First-principles data

## (101) face of α-cristobalite SiO2 carrying 4.9 NH2 per nm², etch step (*O)3Si(NH2) + HF(g) → (*O)2SiF(NH2) + *OH (HF breaking the Si-O back bond), cell area 1.63 nm²
HSE06-D3(BJ)//r²SCAN+rVV10 results
remark: not checked against measurements; the surface is metastable, as it has a lower form
adsorption energy E_ads before reaction (negative = exothermic): -0.65 eV
energy of the product state with respect to the non-interacting reactants: 0.28 eV
reaction energy from separated reactants to product at the most favorable site found: -0.43 eV

## amorphous Ga-Zn mixed oxide with a molar Ga-to-Zn ratio of 5:1, O atom (bonded to 3 Ga at 1.87 to 2.11 Å), defect-free, melt-quenched sample 5
r2SCAN meta-GGA results
remark: such values missed their lab check; a learned potential made the glass
nuclear quadrupole coupling constant C_Q of ¹⁷O: 3.35 MHz
EFG tensor asymmetry: 0.67

## amorphous Ga-Zn mixed oxide with a molar Ga-to-Zn ratio of 1:1, Zn atom (bonded to 4 O; to 5 O without the defect; 3.76 Å from the defect) at interstitial H (charge -1; as H on metal; nearest metals Ga at 1.5 Å, Zn at 2.1 Å, Ga at 2.7 Å, Zn at 2.9 Å and Ga at 3.1 Å)
HSE06 on r²SCAN geometries results
remark: such values missed their lab check; a learned potential made the glass; usually not the lowest form at this charge; includes a lasting rearrangement of the glass
⁶⁷Zn quadrupole coupling constant (C_Q): 43.8 MHz

## reaction SiH3Cl* → SiH3* + Cl* on Ru/Si-terminated CsCl-type RuSi(110) precovered with 7.2 Cl per nm², supercell area of 0.97 nm²
r²SCAN+rVV10//rev-vdW-DF2 results
remark: the same calculation in rev-vdW-DF2 missed its lab check on clean surfaces' barriers; the saddle has no imaginary mode on a rigid slab; the surface itself rearranges; the layer rearranges into a higher form than its reference, and a lower one may exist
Ea of the reverse step, with the products adsorbed apart as the reference: 0.74 eV
ETS relative to the gas-phase reactant: 0.20 eV
change in transition-state energy from the clean surface, with both energies relative to the gas: 1.22 eV

## the reaction Si2H6* → SiH3SiH2* + H* on Ni/Si-terminated NiSi(111) precovered with 0.6 iPr-dad per nm², 1.54 nm² cell, iPr-dad: 1,4-diisopropyl-1,4-diazabutadiene
rev-vdW-DF2 results
remark: this method missed its lab check on clean surfaces' barriers; an adsorbed state may be short-lived
forward barrier Ea,fwd, referenced to the adsorbed reactant: 0.05 eV

## bare Mo(110), C atom (bonded to 3 H and N; one of 4 alike) of intact adsorbed Zr(NEtMe)4, coverage 0.65 per nm²
r²SCAN on r²SCAN+rVV10 geometries results
Q_Bader of C (ground state): 0.31 e
net Bader charge of the core-ionized carbon atom, core-hole charge included: -0.80 e
adsorbate Bader electron gain in the core-hole state (overstates charge transfer): 0.55
initial-state C 1s CLS range over like atoms (max − min): 0.32 eV

## polar orthorhombic (Pca21) ZrO2 with Y on 3.12% of the cation sites and V on 3.12% of the cation sites, stress-free, one quasi-random Zr30YVO64 cell, uniform polarization reversal with the polar and spacer layers swapping roles
DFT-LDA results
remark: not checked against measurements
activation barrier for ferroelectric switching: 23.8 meV per formula unit
energy difference between the reversed and initial states at fixed dopant positions: -1.2 meV per formula unit
c-axis spontaneous polarization, half the polarization change on switching: 52.4 μC cm⁻²

## amorphous In-Ga mixed oxide with a molar In-to-Ga ratio of 2:1, O atom (bonded to 3 In; 2.44 Å from the defect) at an O vacancy (charge +2; the missing O was bonded to 2 In and 1 Ga; nearest metals Ga at 1.9 Å, In at 2.5 Å, In at 2.8 Å, In at 3.2 Å and In at 3.6 Å)
LAK on r²SCAN geometries results
remark: such values missed their lab check; a learned potential made the glass; includes a lasting rearrangement of the glass
nuclear quadrupole coupling constant C_Q of ¹⁷O: 2.84 MHz